| compound | symmetry | system | functional | result | experimental value |
|---|---|---|---|---|---|
| In3Ga | P4/mmm | - | r2SCAN | enthalpy of formation 0.06 eV per atom | - |
| B3O2F5 | No. 9 | - | r2SCAN | enthalpy of formation -2.85 eV per atom | - |
| CsAgCdTe2 | Pnma | - | HSE06+D3 | computed smallest direct gap 1.33 eV; computed E_g (with SOC) 1.17 eV; volumetric mass density 6.45 g/cm3; ΔE vs. competing phases 33 meV/atom | - |
| Mg2BeN2 (magnesium beryllium nitride) | No. 166 | - | evGW0 from r2SCAN | lowest direct quasiparticle bandgap at the evGW₀ level 4.07 eV | - |
| CuMgTiO4 (copper magnesium titanium oxide) | No. 74 | - | r2SCAN+U | wavenumber of the lowest optical phonon at the Γ point 65 1/cm | - |
| Nb2Cr2C3 | C2/m | (31-1) surface | r2SCAN | work function φ 4.10 eV | - |
| CdIn | P4/mmm | - | r2SCAN+rVV10 | atomic volume 23.3 Å^3/atom | - |
| Ag2HgZn2 | I4/mmm | - | r2SCAN+rVV10 | enthalpy of formation 0.01 eV per atom | - |
| Mg2Hg2Te3I2 | No. 119 | gap: HSE06, wavelength: 193, period: 100, width: 30, height: 150 | r2SCAN with the gap of HSE06, with independent particles | film RI at 193 nm 2.26; extinction coefficient k of the film at 193 nm 1.68 | - |
| Ho8Bi3O8Te | No. 164 | - | r2SCAN | ratio of the second-largest to the largest principal plasma energy 1; α_sol (flat surface) 63 %; daylight transmittance at a film thickness of 10 nm 79 %; Q_LSP (−ε′/ε″) at 633 nm 0.00; reflectivity at 633 nm 39 %; difference in %R between polarizations (λ = 633 nm) 18 points | - |
| SrO2 (strontium dioxide) | No. 139 | temperature: 300 | PET-MAD, anharmonic (SCPH), on a structure that the potential relaxed and DFT didn't | lowest static mode wavenumber in the superlattice at 300 K from SCPH using a machine-learned force field 61 1/cm; lowest static phonon frequency among unit-cell-doubling modes at 300 K from SCPH using a machine-learning interatomic potential 80 1/cm; SCPH anharmonicity parameter σ at T = 300 K with quantum nuclear motion, using a machine-learning interatomic potential 0.35; vibrational free energy at 300 K from SCPH with a machine-learned potential 10.5 meV/atom; dynamical stabilization temperature (SCPH, machine-learned potential) 0.0 K; σ^A (300 K, SCPH, MLIP, no zero-point motion) 0.38 | - |
| CuAu-I ordered InGaAs2 | P-4m2 | - | Boltzmann equation in r2SCAN+rVV10 | fraction of the phonon thermal conductivity carried by interband tunneling at 300 K (r2SCAN BTE) 0.00 %; ratio of the largest to the smallest principal lattice thermal conductivity at 300 K in r2SCAN with van der Waals interactions 1.1; lattice thermal conductivity along the least conductive direction at 300 K (dispersion-corrected r2SCAN) 19.13 W/m-K; average frequency-normalised phonon broadening at 300 K from r2SCAN including dispersion interactions 0.8 %; mean κ_lat at T = 300 K obtained by solving the phonon Boltzmann equation with r2SCAN force constants 20.91 W/m-K | In0.5Ga0.5As (alloy, F-43m): thermal conductivity 0.05 W/(cm K) (polycrystal, lattice part, minimum of the alloy series) |